Calculated properties

MoO₂Cl* → MoO₂* + Cl* on Mo(321); r2SCAN+rVV10//rev-vdW-DF2 (remark: this method puts whole depositions too far uphill); reaction energy relative to isolated adsorbed species, without coadsorbate interactions: -1.04 eV
the reaction CH2CHCH* → CH2CHC* + H* on Ru(0001); optB88-vdW//rev-vdW-DF2 (remark: not checked against measurements); reaction energy relative to isolated adsorbed species, without coadsorbate interactions: -0.33 eV